First-principles data

When LaZrTaO6 (space group P-31c, No. 163) (in the unit cell of LaTiTaO6) is calculated with evGW@r²SCAN, the calculated lowest direct band-gap energy E_dir is 7.170 eV. When Hg2Zn4Se3Te3 (space group P3m1) is calculated with Stillinger-Weber (force field), the isotropic shear modulus μ (Hill approximation) is 21.33 GPa, the E_VRH is 57.05 GPa, the C11 is 91.09 GPa, the C12 is 45.65 GPa, the C13 is 40.67 GPa and the C33 is 90.50 GPa. When Sr2SF2 (space group I4/mmm) is calculated with r²SCAN+D4, the enthalpy of formation is -3.49 eV per atom. When Ga4NAs2Bi (space group I-42m) is calculated with PET-OMat-S (machine-learned potential), the lowest zone-center optical phonon frequency (negative if imaginary) is 69.02 cm⁻¹. When Li2GaAlO4 (space group I-4, No. 82) is calculated with r²SCAN, the average volume per atom is 10.4 Å^3/atom. We ran HSE06 on Ba2ScO3 (space group Immm) (+1.5% uniaxial strain along [001], other dimensions held) and found that its density of electronic states g(E) within roughly 0.2 eV on either side of the Fermi level is 0.105 states/eV per atom, its total energy per atom referenced to zero strain is 1.957 meV/atom and its axial stress under uniaxial loading (tensile positive) is 2.198 GPa. When CaMgAu2 (space group P4/mmm, No. 123) (+1.2% shear deformation between [100] and [001]) is calculated with PBEsol, the lowest zone-center optical phonon frequency (negative if imaginary) is 62.53 cm⁻¹. When Mg3Te2S (space group Cc, No. 9) (at p = 0.5 GPa) is calculated with r²SCAN+D3(BJ)-ATM, the average electronic part of the relative permittivity is 4.707 and the n_avg (long-wavelength limit, mean over directions) is 2.170.